Computed values

formula, symmetry, system, theory, remark, substitution energy [eV]
Ag2SnSiTe4, Fmm2, "Au substituting for Sn, 1 in 4", DFT-LDA, doubtful: it includes the strain energy of another functional's geometry, 0.8
B2 RuAl, Pm-3m, "Bi substituting for Al, 1 in 16", GGA-PBEsol, -, 2.7